formula  symmetry  system  theory  remark  result
C2H6Zn  P21/c  -  rVV10  -  volume 9.7 Å³ per atom
TaTi5  P6/mmm  -  MS0  -  volume 17.1 Å³ per atom
ZrP2O6F2  P-3m1  -  mBJ  doubtful  mean electron mass 1.74 electron masses
PbZnTe2  R3m  (0001) plane strained biaxially by +2%  r2SCAN+D3(BJ)  without LO-TO splitting  top optical phonon 203 cm⁻¹
W2V2S5Te3  Pm  (100) plane strained biaxially by -2.25%  PBEsol+DMFT  -  largest lasting moment of a d shell in the paramagnet 0.401 μB; largest instantaneous moment of a d shell 1.877 μB; mass enhancement of the quasiparticles 1.246
K2PdSe2  Cmc21  on the lattice of K2PdS2  LDA  -  mean electron mass 0.61 electron masses
CdAlF5  Immm  -  HSE12  -  computed smallest direct gap 7.771 eV
Zn3SnSi2O8  C2/m  -  r2SCAN  -  hole mass (harmonic mean over directions) 4.905 m_e; median energy of the optical transitions 8.424 eV